Q: What does optB88-vdW give for K₂Li₈TaNbO₁₀ in P1 (+1.6% biaxial strain in (010), no Poisson relaxation) (remark: doubtful)?
A: The orientationally averaged effective hole mass (harmonic average) is 2.393 m₀.

Q: What does DFT-PBE give for SnZn₅S₃Se₃ in P3m1?
A: The orientationally averaged effective hole mass (harmonic average) is 0.486 m₀.

Q: What does DFT-PBE give for ZnSnO3 in C2/m (remark: doubtful)?
A: The orientationally averaged effective hole mass (harmonic average) is 2.886 m₀.

Q: What does DFT-r2SCAN give for InPO4 in P3121 (+3% shear strain between [1-100] and [11-20]) (remark: doubtful)?
A: The orientationally averaged effective hole mass (harmonic average) is 3.533 m₀.

Q: What does DFT-r2SCAN give for Ga₂Al₂PAs₃ in P4̄m2 (biaxially strained by -1% in the (001) plane)?
A: The orientationally averaged effective hole mass (harmonic average) is 0.230 m₀, the strain energy per atom is 1.742 meV/atom and the mean in-plane stress (negative in compression) is -1.294 GPa.

Q: What does DFT-PBE give for InGa3AlN5 in Cm (+2% uniaxial strain along [100]) (remark: doubtful)?
A: The orientationally averaged effective hole mass (harmonic average) is 0.370 m₀.

Task: estimate the LDA+U result for Ta₃BiN₄O₄ in Cm (remark: doubtful).
Answer: orientationally averaged effective hole mass (harmonic average) 1.083 m₀

Q: What does GFN1-xTB (tight binding) give for h-BN in P63/mmc (-1% biaxial strain in the (0001) plane) (remark: doubtful)?
A: The orientationally averaged effective hole mass (harmonic average) is 1.227 m₀.

Task: estimate the DFT-PBE result for MgZnSc₄O₈ in F4̄3m.
Answer: orientationally averaged effective hole mass (harmonic average) 1.091 m₀

Task: estimate the GFN1-xTB (tight binding) result for ZrSi₅N₈ in R3̄m.
Answer: orientationally averaged effective hole mass (harmonic average) 0.986 m₀, Voigt–Reuss–Hill shear modulus 148.4 GPa, VRH Young's modulus 365.6 GPa, elastic constant C11 426.5 GPa and elastic constant C12 98.67 GPa

Q: What does rev-vdW-DF2 give for LiBS2 in P3m1 (-2% uniaxial strain along [0001])?
A: The orientationally averaged effective hole mass (harmonic average) is 0.873 m₀, the strain energy per atom is 2.404 meV/atom and the σ_uniaxial (tensile > 0) is -2.585 GPa.

Task: estimate the DFT-PBEsol result for a sheet of MoW3S2Se6 (+1% biaxial strain in its plane).
Answer: orientationally averaged effective hole mass (harmonic average) 0.468 m₀, strain energy per atom 2.745 meV/atom and average in-plane stress (tensile positive) 1.510 N/m